| Compound | Symmetry | Theory | net spin moment [Bohr magnetons per atom] |
|---|---|---|---|
| tetragonal NiP4Si3 | I-42m, no. 121 | r2SCAN+rVV10 | 0.0 |